First-principles data

Within CCSD(T)//ωB97X-D3(BJ), the gas-phase ion-pair formation e⁻ + BCl2(NEt2) → BCl2⁻ + NEt2⁺ (rearranged) + e⁻ (remark: not checked against measurements) is found to have a reaction threshold energy from thermochemistry at 0 K of 9.10 eV.
the NbSi2(10-12) slab with one Rh atom substituted at the Nb site 3.3 Å below its Si-terminated surface was studied in rev-vdW-DF2, where its signed vertical distance of Rh above the clean slab's top atoms equals -3.46 angstrom, its shift of Rh from its lattice site equals 0.20 angstrom, its shortest d(Rh–Si) equals 2.49 angstrom, its partial charge on Rh from Bader analysis equals -0.78 e and its maximum atomic displacement d_max in the host equals 0.29 angstrom.
An O atom (bonded to 3 In; 3.03 Å from the defect) at an O vacancy (charge +2; the missing O was bonded to 2 In and 1 Zn; nearest metals In at 2.1 Å, Zn at 2.4 Å, In at 3.0 Å, Zn at 3.0 Å and In at 3.2 Å) in amorphous In-Zn oxide (In:Zn = 2:1) was studied in r2SCAN (remark: such values missed their lab check; a learned potential made the glass; includes a lasting rearrangement of the glass), where its NQCC C_Q for ¹⁷O equals 4.56 MHz and its EFG asymmetry parameter η equals 0.28.
An S atom (in SH; bonded to H, and to 3 La of the surface) of reacted H2S (split into SH (on La) and H (on O)) on bare hexagonal La2O3(0001) (coverage 0.83 per nm²) was studied in PBEsol ΔSCF on r²SCAN+rVV10 geometries (remark: its lab check passed, but had no case like this; other products may be lower; a little less sure, as it converged slowly), where its S 2p3/2 core-level binding energy (CLBE, from the surface's pre-adsorption vacuum level, aligned to one measured peak) equals 166.13 eV.
SiH(CH3)3* → Si(CH3)3* + H* on Mo(110) already carrying 2.9 × 10¹⁴ (CH3)3CN/cm² (slab cell with a surface area of 1.75 nm²) was studied in rev-vdW-DF2 (remark: this method missed its lab check on clean surfaces' barriers; any barrier to entering the layer is left out; the saddle is mainly another motion than the bond's breaking), where its transition-state energy relative to the gas-phase reactant equals 0.17 eV.
the elementary step TiF2* → TiF* + F* on the Al termination of Al3Ti(110) at 10.7 nm⁻² C precoverage (slab cell with a surface area of 1.4 nm²) was studied in optB88-vdW//rev-vdW-DF2 (remark: the same calculation in rev-vdW-DF2 missed its lab check on clean surfaces' barriers; the layer has a lower arrangement that the search missed; the saddle has no imaginary mode on a rigid slab; the surface itself rearranges; counts from the reactant's rearranged layer; the top may be too high, as its layer is in a higher form than the reactant's; may include a further rebuilding of the surface; the saddle is mainly another motion than the bond's breaking), where its TS energy shift, covered minus clean surface, gas-referenced equals -2.70 eV.
the arsenic vacancy with 2 added hydrogen atoms near the interface of Al2O3 on Ga-terminated GaAs(001) (1.7 Å deep in GaAs, from interface 1 at its cation-terminated top (001) face bordering Al2O3) was studied in HSE06 (remark: one site in one model; the defect moves or rebonds away from this site; includes a wider rearrangement of the stack; a lower state of another sort isn't counted; not checked against measurements), where its binding energy (positive if bound) relative to 2 separate atoms of interstitial H 8.1 Å into the GaAs (Fermi level at the VBM of GaAs) equals 2.23 eV and its binding energy (positive if bound) relative to 2 separate atoms of interstitial H 8.1 Å into the GaAs (Fermi level at mid-gap of GaAs) equals 3.97 eV.
Within HSE06, Cu on Hf's site in HfSiO4 (space group I41/amd) (charge 0, spin 3/2, about Cs symmetry, nucleus: Si with 4 O at 1.57 to 1.67 Å, 3.49 Å from the atom with the most spin) (remark: a lower, rearranged state exists; the ground state is unsure; the isotropic part lacks core polarization) is found to have a ²⁹Si a_iso of 9.48 MHz and an A_dip(²⁹Si) (A∥ = A_iso + 2A_dip) of -0.24 MHz.
Within HSE06-D3(BJ)//r²SCAN+rVV10 with a CCSD(T) cluster correction, the etch step (*O)3Si(CH3) + HF(g) + H2O(g) → (*O)2SiF(CH3) + *OH + H2O(g) (HF breaking the Si-O back bond, with H2O as the proton's relay) on α-cristobalite SiO2(101) at 4.9 Si-CH3 groups/nm² (A_cell = 1.63 nm²) (remark: r2SCAN+rVV10 missed its lab check on barriers) is found to have an Ea (from the adsorbed state) of 1.43 eV, an E(TS) − E(separated reactants) of 0.66 eV and a reverse barrier from an intermediate of 0.21 eV.
Within HSE06 on r²SCAN+rVV10 geometries, orthorhombic Pca2₁ ZrO2 (pinned to the (011) surface mesh of the polar phase at +1% biaxial strain, own lowest-energy film orientation) (remark: not checked against measurements) is found to have a shift of the highest occupied level from its position in the polar Pca2_1 film, using anion alignment of 0.00 eV and a conduction-band offset relative to the polar Pca21 film (anion-aligned) of 0.00 eV.
Within r²SCAN on r²SCAN+rVV10 geometries, a vacuum-separated Hf0.5Zr0.5O2 (111) slab containing 6 cation planes and constructed from the non-centrosymmetric orthorhombic structure (space group Pca2_1) (polar axis c, Hf and Zr in alternate planes, with 1 × (OH⁻ added on the positive face and H⁺ added on the negative face), doped with 2 N for O and 1 O vacancy per 45 Å² cell, dopants in the outermost cation layer at the polarization's positive face) (remark: the same calculation in r2SCAN+rVV10 missed its lab check; includes a lasting rearrangement of the host) is found to have an energy of segregation from the center of the slab (negative if exothermic) of -1.024 eV per N.
Within r2SCAN, InP (F-43m) with Al on 1.56% of the In sites (3.1×10²⁰ cm⁻³) (periodic array of neutral dopants, at the undoped r2SCAN+rVV10 lattice, site symmetry -43m) (remark: not checked against measurements) is found to have a mean Al nearest-neighbour bond length of 2.398 angstrom, an off-site displacement of the aluminum atom of 0.00 angstrom and a mean undoped-host bond length at the substitution site of 2.549 angstrom.
F_O-doped rutile-type GeO2 (P42/mnm) at 3.12% O-site occupancy (2.2×10^21 cm^-3) (neutral dopants in a periodic supercell, undoped r2SCAN lattice parameters, without SOC) was studied in HSE06 on r²SCAN geometries (remark: not checked against measurements), where its height of the Fermi level above the conduction band bottom equals 1.622 eV.
Within r2SCAN, an O atom (bonded to 2 Ga and 1 Zn; 2.71 Å from the defect) at an O vacancy holding one H (charge -1; as H on metal; the missing O was bonded to 2 Ga and 1 Zn; nearest metals Ga at 1.8 Å, Ga at 1.9 Å, Ga at 3.1 Å, Ga at 3.1 Å and Zn at 3.3 Å) in a-Ga-Zn-O (cation ratio Ga:Zn = 2:1) (remark: such values missed their lab check; a learned potential made the glass; metals trap two of the electrons) is found to have a NQCC C_Q for ¹⁷O of 6.01 MHz and an EFG asymmetry parameter η of 0.18.
Within collision-limit rate theory on r²SCAN-D4//ωB97X-D3(BJ), the gas-phase protonolysis WOF4 + CH3C(O)OH → WO(CH3C(O)O)F3 + HF (remark: the same calculation in ωB97M-V missed its lab check on rates; no saddle was found, and the real rate may be far lower; a second search found a slower path, over a saddle) is found to have a log10 of an upper bound on the high-pressure-limit rate coefficient in cm³ molecule⁻¹ s⁻¹ at 100 °C of -11.8, a log10 of an upper bound on the high-pressure-limit rate coefficient in cm³ molecule⁻¹ s⁻¹ at 200 °C of -11.5, a log10 of an upper bound on the high-pressure-limit rate coefficient in cm³ molecule⁻¹ s⁻¹ at 300 °C of -11.3 and a log10 of an upper bound on the high-pressure-limit rate coefficient in cm³ molecule⁻¹ s⁻¹ at 400 °C of -11.1.
Within RPBE//rev-vdW-DF2, the reaction Zr(N(CH3)2)3(Cp)* → Zr(cyclo[CCHCHCHCH])(N(CH3)2)3* + H* on Al-terminated D023-ZrAl3(110) is found to have a transition-state energy relative to the gas-phase reactant of 1.27 eV.
Within PBEsol ΔSCF on r²SCAN geometries, In on Cd's site next to Na on Cd's site in zinc-blende CdTe (space group F-43m) (charge 0, atom: Na with 4 Te at 2.94 to 2.98 Å, part of the defect) (remark: such values missed their lab check, which had only other elements) is found to have a Na 1s core-level shift with respect to Na_Cd in the -1 charge state of 0.30 eV.
An O atom (bonded to 2 Ga and 1 Zn; 3.29 Å from the defect) at interstitial H (charge +1; as a hydroxyl; nearest metals Ga at 2.4 Å, Zn at 2.6 Å, Zn at 2.6 Å, Ga at 2.8 Å and Zn at 3.1 Å) in amorphous mixed oxide of indium, gallium and zinc in the atomic proportions 1:3:6 was studied in LAK on r²SCAN geometries (remark: such values missed their lab check; a learned potential made the glass), where its NQCC C_Q for ¹⁷O equals 5.76 MHz.
the reaction HCOOH* → HCO* + OH* on Rh(111) precovered with 1.3 hfac per nm² (1.57 nm² cell, hfac: hexafluoroacetylacetonate) was studied in harmonic transition-state theory on optB88-vdW//rev-vdW-DF2 (remark: the same calculation in rev-vdW-DF2 missed its lab check on clean surfaces' barriers; the barrier may be too high, as the path starts above the reactants' lowest state), where its base-10 logarithm of the forward reaction rate constant in s⁻¹ at 200 °C equals 6.7, its base-10 logarithm of the forward reaction rate constant in s⁻¹ at 300 °C equals 7.7, its base-10 logarithm of the forward reaction rate constant in s⁻¹ at 400 °C equals 8.4 and its log10 of the reverse rate constant in s⁻¹ at 300 °C, per site at unit coverages equals 7.3.
Within r2SCAN, a Ga atom (bonded to 4 O; 3.52 Å from the defect) at an O vacancy holding one H (charge +1; as H on metal; the missing O was bonded to 2 In and 2 Ga; nearest metals Ga at 1.9 Å, Ga at 2.4 Å, In at 2.4 Å, In at 2.8 Å and In at 3.4 Å) in amorphous mixed oxide of indium, gallium and zinc in the atomic proportions 2:3:1 (remark: such values missed their lab check; a learned potential made the glass) is found to have a NQCC C_Q for Ga-71 of -30.4 MHz and an EFG asymmetry parameter η of 0.37.
Within TASK, a single nitrogen vacancy near the interface of fully strained Al0.5Ga0.5N on (0001)-oriented GaN (d = 4.1 Å from interface 2 into Al0.5Ga0.5N, the N face (000-1) of GaN against Al0.5Ga0.5N, Al_2Ga_2 coordination) (remark: one site in one model; the same calculation in HSE06 missed its lab check) is found to have a Hubbard U of the defect level, U_eff, with q = +2 as the middle charge state of -0.18 eV, a Hubbard U of the defect level, U_eff, with q = +1 as the middle charge state of 2.99 eV and a Hubbard U of the defect level, U_eff, with q = 0 as the middle charge state of 0.31 eV.
the gas-phase protolysis Rh(EtCp)(chd) + HCOOH → Rh(HCOO)(chd) + EtCpH (EtCpH: 1-ethylcyclopentadiene, chd: 1,3-cyclohexadiene) was studied in ωB97X-D3(BJ), where its reaction entropy change ΔS at 298 K and a pressure of 1 bar equals 22.2 J/(mol K) and its change in zero-point energy on reaction equals -3.1 kJ mol⁻¹.
Within r2SCAN, an ordered alloy with silicon at a site fraction x = 1/8 on the arsenic sublattice of GaAs (space group F-43m) (neutral Ga8As7Si supercell, space group F-43m, (111)[11-2] shear, all other stress components relaxed) is found to have a Ga-As bond length (most elongated bond of this type) under a shear strain of 0% of 2.463 angstrom, a Ga-As bond length (most elongated bond of this type) under a shear strain of 1.4% of 2.465 angstrom, a Ga-As bond length (most elongated bond of this type) under a shear strain of 3.5% of 2.469 angstrom, a Ga-As bond length (most elongated bond of this type) under a shear strain of 7% of 2.475 angstrom, a Ga-As bond length (most elongated bond of this type) under a shear strain of 10.5% of 2.485 angstrom and a Ga-As bond length (most elongated bond of this type) under a shear strain of 14% of 2.494 angstrom.
Within ωB97X-D3(BJ), the gas-phase ligand exchange Al(CH3)2Cl + Si(CH3)3(N(CH3)2) → Al(N(CH3)2)(CH3)Cl + Si(CH3)4 is found to have an Al–N internuclear separation for the new bond in the first-listed product of 1.76 angstrom, a Mayer bond order of the new Al-N bond in the first product of 1.19, a partial atomic charge (Hirshfeld) on Al in product 1 of 0.56 e, an interatomic distance R(Si-C) of the newly created bond in the second product of 1.88 angstrom, a second-product Mayer bond order for the newly created Si–C bond of 1.12 and a charge on the silicon centre in the second product by Hirshfeld partitioning of 0.39 e.